Mn2ZnAs2 (C2/m) by r2SCAN+rVV10 => maximum eigenvalue of the hole effective-mass tensor 2.11 mₑ, VB1–VB2 splitting at the VBM 0.47 eV, minimum CB to CB+1 separation ΔE_min around the CBM 0.76 eV, minimum splitting between the top two valence bands near the VBM 0.14 eV